Computed values

With r2SCAN, we obtain for a Fe_Rh center in CuNbPtRh [I4̄m2, #119] (substituted fraction x = 1/8) a lattice constant a of 3.923 Å, a lattice constant c of 7.507 Å, a mean distance from the doped site to its 12 nearest neighbours of 2.719 Å and a change in volume per atom of -0.237 %.